| Formula | System | Method | Mo-Br distance (bond that the reaction breaks) [Å] | Mo-Br Mayer bond order (bond that the reaction breaks) | H-N distance (bond that the reaction breaks) [Å] | H-N Mayer bond order (bond that the reaction breaks) | Mo-N distance (bond that the reaction forms) [Å] | Mo-N Mayer bond order (bond that the reaction forms) |
|---|---|---|---|---|---|---|---|---|
| reactant complex of the gas-phase reaction MoO2Br2 + cyclo[NHSiH2NHSiH2] → MoO2(cyclo[NSiH2NHSiH2])Br + HBr | singlet; second reactant: a molecular model of a silazane ring of two Si; surface modeled: silicon nitride | ωB97X-D3(BJ) | 2.52 | 0.89 | 1.01 | 0.91 | 2.23 | 0.46 |